Simulation summary

crystal	case	functional	net unpaired spin population on the atoms from the first reactant
the product complex of the gas-phase ligand exchange MoF5 + Al(N(CH3)2)3 → Mo(N(CH3)2)F4 + Al(N(CH3)2)2F	doublet	ωB97X-D3(BJ)	1.07
reactant complex of the gas-phase abstraction Ti(N(CH3)2)2Cl2 + NH2 → Ti(CH3NCH2)(N(CH3)2)Cl2 + NH3	multiplicity: doublet	ωB97X-D3(BJ)	0.24
pre-reaction complex for the gas-phase abstraction reaction Ti(CH3)Cl3 + Cl → Ti(CH2)Cl3 + HCl	multiplicity: doublet	ωB97X-D3(BJ)	0.51
abstraction TS for PtCl2(CO)2(g) + GeH3(g) → PtCl(CO)2(g) + GeH3Cl(g)	on the doublet potential energy surface	ωB97X-D3(BJ)	0.89